First-principles data

Crystal  Method  Remark  Result
amorphous Si62Mg17Y11B10 oxynitride with 20% N  r2SCAN+rVV10  a learned potential made the glass  vibrational specific heat (harmonic, T = 100 K) 0.241 J/g·K; vibrational specific heat (harmonic, T = 150 K) 0.387 J/g·K; vibrational specific heat (harmonic, T = 200 K) 0.509 J/g·K; vibrational specific heat (harmonic, T = 250 K) 0.610 J/g·K; vibrational specific heat (harmonic, T = 300 K) 0.693 J/g·K; vibrational specific heat (harmonic, T = 400 K) 0.816 J/g·K
amorphous Hf-Zr-Si-O (cation ratio Hf:Zr:Si = 60:28:12)  r2SCAN+rVV10  a learned potential made the glass  vibrational specific heat (harmonic, T = 500 K) 0.392 J/g·K; vibrational specific heat (harmonic, T = 600 K) 0.406 J/g·K